DFT results

compound & space group & functional & result \\
\hline
C$_{26}$H$_{38}$N$_{4}$O$_{8}$P$_{2}$ & P$\bar{1}$ & r2SCAN+rVV10 shifted to the HSE06 gap & static index of refraction (electronic only) 1.77; electronic dielectric constant 3.13; refractive index at 589 nm 1.83; static electronic birefringence 0.327; 589 nm birefringence 0.392; Abbe number V$_{d}$ 17 \\
GdCo$_{2}$CmO$_{6}$ & Pmc2$_{1}$ & r2SCAN+U shifted to the HSE06 gap & static index of refraction (electronic only) 2.42; electronic dielectric constant 5.86; refractive index at 589 nm 2.56; static electronic birefringence 0.023; 589 nm birefringence 0.034; direct absorption onset at α = 1 μm⁻¹ 2.89 eV \\
SrEuCu$_{2}$S$_{2}$F$_{2}$ & P4mm & r2SCAN shifted to the HSE06 gap & static index of refraction (electronic only) 2.23; electronic dielectric constant 4.95; refractive index at 589 nm 2.34; static electronic birefringence 0.121; 589 nm birefringence 0.165; direct absorption onset at α = 1 μm⁻¹ 2.76 eV \\
Ba$_{2}$OF$_{2}$ & P4$_{2}$/mcm & r2SCAN shifted to the HSE06 gap & static index of refraction (electronic only) 1.65; electronic dielectric constant 2.73; refractive index at 589 nm 1.69; static electronic birefringence 0.027; 589 nm birefringence 0.031; Abbe number V$_{d}$ 22 \\
K$_{2}$CuPt$_{2}$O$_{6}$ & C2/m & r2SCAN shifted to the HSE06 gap & static index of refraction (electronic only) 2.07; electronic dielectric constant 4.30; refractive index at 589 nm 2.13; static electronic birefringence 0.294; 589 nm birefringence 0.334; Abbe number V$_{d}$ 26 \\
YBiFe$_{2}$O$_{6}$ & R3 & r2SCAN+U shifted to the HSE06 gap & static index of refraction (electronic only) 2.34; electronic dielectric constant 5.48; refractive index at 589 nm 2.46; static electronic birefringence 0.079; 589 nm birefringence 0.097; Abbe number V$_{d}$ 14 \\
K$_{6}$GeBr$_{8}$ & R$\bar{3}$ & r2SCAN+rVV10 shifted to the HSE06 gap & static index of refraction (electronic only) 1.79; electronic dielectric constant 3.19; refractive index at 589 nm 1.84; static electronic birefringence 0.002; 589 nm birefringence 0.003; Abbe number V$_{d}$ 21 \\
RaThSb$_{2}$ & R$\bar{3}$m & r2SCAN shifted to the HSE06 gap + SOC & static index of refraction (electronic only) 3.79; electronic dielectric constant 14.4; refractive index at 589 nm 3.41; static electronic birefringence 0.184; 589 nm birefringence 0.270; direct absorption onset at α = 1 μm⁻¹ 0.56 eV \\